Computed values

Within r2SCAN, rhenium substituting for tantalum in L12 TaRh3 (1 out of 8) is found to have an energy of substitution of 2.36 eV. Manganese substituting for copper in Ti3Ru2Cu (P4/mmm) (1 out of 4) was studied in PBEsol, where its energy of substitution equals -0.54 eV. Within PBEsol, silicon substituting for aluminum in ordered ZrIn0.5Al0.5 (P4/mmm) (1 out of 8) is found to have an energy of substitution of -0.43 eV. Within r2SCAN, arsenic substituting for germanium (site 1 of 2) in Si3CGe2 (P3m1) (1 out of 8) is found to have an energy of substitution of -0.15 eV. Molybdenum substituting for arsenic in NaMgAsO4 (I-4) (1 out of 5) was studied in r2SCAN, where its energy of substitution equals -0.70 eV. Selenium substituting for sulfur in barium disulfide (C2/c) (1 out of 16) was studied in PET-MAD-S 1.6 (machine-learned potential), where its energy of substitution equals 0.21 eV. Aluminum substituting for tin in SnZrCl6 (R-3) (1 out of 4) was studied in r2SCAN (remark: doubtful), where its energy of substitution equals -0.62 eV. Arsenic substituting for sulfur (site 4 of 4) in ordered TaW0.5Mo0.5S4 (Imm2) (1 out of 16) was studied in rVV10, where its energy of substitution equals 1.96 eV. Zn substituting for In in Pd9In2Sb (P4/mmm) (1 in 8) was studied in r2SCAN, where its energy of substitution equals 0.79 eV. Within LDA, niobium substituting for bismuth (next to 3 S) in sulphotsumoite (Bi3Te2S) (1 out of 18) (remark: doubtful: it includes the strain energy of another functional's geometry) is found to have an energy of substitution of 0.10 eV. Lead substituting for indium in PdNiIn4 (Fmmm) (1 out of 16) was studied in r2SCAN+SOC (remark: doubtful: it includes the strain energy of another functional's geometry), where its energy of substitution equals 0.54 eV. Magnesium substituting for strontium (4-fold site) in strontium hafnate (Cmcm) (1 out of 8) was studied in r2SCAN, where its energy of substitution equals 2.21 eV. Barium substituting for zirconium in t-zirconium dioxide (1 out of 16) was studied in PBEsol, where its energy of substitution equals 6.30 eV. Within vdW-DF2, aluminum substituting for tin in Nb5Sn (C2/m) (1 out of 4) is found to have an energy of substitution of -0.73 eV. Within PET-OMat-S (machine-learned potential), hafnium substituting for titanium in Ti2AlSn (P4/mmm) (1 out of 16) is found to have an energy of substitution of 0.16 eV. Ga substituting for Cd in Cs3CdBr5 (I4/mcm) (1 in 4) was studied in HSE06, where its energy of substitution equals 1.36 eV. W substituting for Hf in Hf2AsP (R-3m) (1 in 32) was studied in AM05 (remark: doubtful: it includes the strain energy of another functional's geometry), where its energy of substitution equals 2.91 eV. Within r2SCAN+rVV10, Ge substituting for Al (site 1 of 4) in Al6As5Sb (Pmm2) (1 in 12) is found to have an energy of substitution of 1.82 eV. Palladium substituting for iridium in Y5Ir2 (P-1) (1 out of 8) was studied in PBEsol, where its energy of substitution equals 0.30 eV. Cd substituting for Zn in Ir3Zn (I4/mmm) (1 in 8) was studied in PET-OMAD-S (machine-learned potential), where its energy of substitution equals 1.31 eV. Zn substituting for In (4-fold site) in In2Te3 (P1) (1 in 14) was studied in HSE06+D3(BJ) (remark: doubtful), where its energy of substitution equals 0.49 eV. Sb substituting for P (site 4 of 8) in In3GaP4 (R3m) (1 in 24) was studied in PET-OMat-S (machine-learned potential), where its energy of substitution equals 0.74 eV. Within r2SCAN+D3(BJ)-ATM, P substituting for N (next to 3 In, 1 Sc and 2 Y) in YScInN3 (P2/m) (1 in 12) is found to have an energy of substitution of 2.42 eV. Copper substituting for platinum (site 1 of 4) in Pt9Zn2Sn (P4/mmm) (1 out of 18) was studied in MACE-MPA-0 (machine-learned potential), where its energy of substitution equals 0.07 eV. Cadmium substituting for silver in chalcopyrite AGSe (I-42d) (1 out of 10) was studied in PET-MAD-S 1.6+D3(BJ) (machine-learned potential), where its energy of substitution equals -0.57 eV. Within LDA, antimony substituting for sulfur (site 2 of 3) in Ta3MoS6Se2 (Imm2) (1 out of 12) (remark: doubtful: it includes the strain energy of another functional's geometry) is found to have an energy of substitution of 2.45 eV. Niobium substituting for vanadium in TiAl3-type VPd3 (1 out of 8) was studied in r2SCAN+D3(BJ)-ATM (remark: doubtful: it includes the strain energy of another functional's geometry), where its energy of substitution equals -0.85 eV. Fluorine substituting for oxygen (site 2 of 2) in NaHgPO4 (Cmcm) (1 out of 16) was studied in LDA (remark: doubtful: it includes the strain energy of another functional's geometry), where its energy of substitution equals 0.11 eV. Within r2SCAN, bismuth substituting for zirconium in Ba3Zr2PbO9 (P-3m1) (1 out of 6) is found to have an energy of substitution of 8.75 eV. Antimony substituting for arsenic in CdSnPAs (I2_12_12_1) (1 out of 8) was studied in HSE06, where its energy of substitution equals 0.45 eV. Zinc substituting for gallium (next to 3 P and 1 Sb) in ordered Ga0.5Al0.5P0.75Sb0.25 (Pm) (1 out of 8) was studied in HSE06 (remark: doubtful: it includes the strain energy of another functional's geometry), where its energy of substitution equals 0.69 eV. Gallium substituting for zinc (site 1 of 2) in ordered Cd0.4Zn0.6Se (I-4m2) (1 out of 9) was studied in r2SCAN+SOC (remark: doubtful: it includes the strain energy of another functional's geometry), where its energy of substitution equals 1.51 eV.